Simulation summary

The (010) facet of MgCdZnSe₃ (magnesium cadmium zinc selenide) (#44) (4.2 Å thick) was studied in HISS, where its valence band maximum below the vacuum level equals 6.83 eV.
An isolated sheet of ordered GaSe₀.₇₅S₀.₂₅ (#26) (2-layer) was studied in LDA (remark: doubtful), where its valence band maximum below the vacuum level equals 5.90 eV.
The (001) surface of Cu2HfS2Se (C2/m) (13.3 Å film) was studied in vdW-DF3-opt2, where its valence band maximum below the vacuum level equals 4.79 eV.
Within r²SCAN+SOC, the (110) surface of Sr2OsH6 (Fm-3m) (8.0 Å film) is found to have a valence band maximum below the vacuum level of 3.66 eV.
Within r2SCAN, a (100) film of RbCaSb (about 11 Å thick) is found to have a valence band maximum below the vacuum level of 3.37 eV.
The (100) facet of KLiCu₂Cl₄ (potassium lithium copper chloride) (#23) (12.7 Å thick) was studied in HISS, where its valence band maximum below the vacuum level equals 7.12 eV.
A (010)-oriented film of silicon(IV) sulfide (thickness t ≈ 12 Å) was studied in r2SCAN, where its valence band maximum below the vacuum level equals 6.89 eV.
Within AM05, the (100) facet of NaAg₂Cl₃ (sodium silver chloride) (#139) (3.9 Å thick) is found to have a valence band maximum below the vacuum level of 5.62 eV.